First-principles data

m-hafnia, La_Hf–V_O center, charge 0, spin 1/2, on the O site with 3 Hf at a mean 2.08 Å, about C1 symmetry, nucleus: Hf with 6 O at 2.06 to 2.17 Å, with the most spin by HSE06 hybrid DFT => net spin on the atom (in its Voronoi cell) 0.236 electrons, net s spin on the atom (in its PAW sphere) 0.005 electrons, net p spin on the atom (in its PAW sphere) 0.008 electrons, net d spin on the atom (in its PAW sphere) 0.088 electrons
β-Si3N4 in P63/m, Cr on Si's site, charge -1, spin 3/2, about Cs symmetry, nucleus: Si with 4 N at 1.68 to 1.75 Å, 3.01 Å from the atom with the most spin by DD-PBE0 on HSE06 geometries => net spin on the atom (in its Voronoi cell) 0.006 electrons
diamond cubic Si in Fd-3m, B on Si's site next to interstitial Mn, charge 0, spin 2, about Cs symmetry, nucleus: Si with 4 Si at 2.36 to 2.41 Å and 1 Mn at 2.76 Å, 2.76 Å from the atom with the most spin by r2SCAN on HSE06 geometries => net spin on the atom (in its Voronoi cell) 0.034 electrons
zinc-blende SiGe in F4̄3m, No. 216, P_Ge–V_Si center, an ordered alloy, charge -2, spin 1/2, about Cs symmetry, nucleus: Si with 4 Ge at 2.40 to 2.44 Å, 4.44 Å from the atom with the most spin, mean of 2 alike by DD-PBE0 on HSE06 geometries => net spin on the atom (in its Voronoi cell) 0.012 electrons